Simulation summary

- W in Im-3m, Br–vacancy complex, Br next to 14 W: DFT (r2SCAN) (remark: not checked against measurements; the small cell strains the interstitial, raising its energy) binding energy of interstitial bromine to the vacancy excluding ZPE (positive for attraction) 10.06 eV, binding energy E_b between the vacancy and the Br interstitial (zero-point vibrations included, positive if binding is favourable) 10.10 eV